Calculated properties

compound	symmetry	case	method	remark	result
Mg3CdO4	Cmmm, orthorhombic	-	LDA	doubtful: it includes the strain energy of another functional's geometry	formation energy from the elements -2.59 eV atom⁻¹
CsKAg2O4	C2, monoclinic	-3% biaxial strain parallel to (001), zero out-of-plane strain	HSE06	-	calculated VBM–CBM gap 2.84 eV
CuSn	P21/m	-	r2SCAN	-	density ρ 8.294 g/cc; average distance from each atom to its closest neighbor 2.573 Å; a-axis lattice constant 3.846 Å; lattice parameter b 4.099 Å; length of lattice vector c 5.010 Å; angle β between the conventional lattice vectors a and c 112.5 deg
hexagonal InGaO3	-	+2.25% shear, axes [0001] and [11-20]	r2SCAN+D4	-	lowest zone-centre optic mode frequency (negative when imaginary) 86.94 1/cm; average high-frequency dielectric constant 4.074; mean long-wavelength refractive index 2.018